amorphous InGaZnO4 (cooled at 270 K/ps), O atom (bonded to 2 In, 1 Ga and 1 Zn at 1.85 to 2.36 Å), defect-free, quenched sample 7 | r2SCAN meta-GGA (remark: such values missed their lab check; a learned potential made the glass; the sign means little, as η is near 1) | ¹⁷O C_Q: 2.52 MHz | asymmetry parameter of the nuclear quadrupole interaction: 0.96